Computed values

Task: estimate the r²SCAN ΔSCF on r²SCAN+rVV10 geometries result for a surface Al atom (bonded to 3 O, and to F of the adsorbate; 0.7 Å above the adsorbate-free surface's top heavy atom) beside reacted NF3 (split into NO (with O from the slab, with no bond to the surface) and 3 × F (on Al)) on clean (0001) face of Al₂O₃ in the alpha phase (areal coverage of 0.73 per square nanometer) (remark: its lab check passed, but had no case like this; other products may be lower).
Answer: Al 2p3/2 BE shift from the substrate signal 0.25 eV, Al 2p3/2 core-level shift excluding final-state screening, relative to the same line of the substrate -0.44 eV and screening component of the substrate-referenced aluminum 2p3/2 binding-energy shift 0.69 eV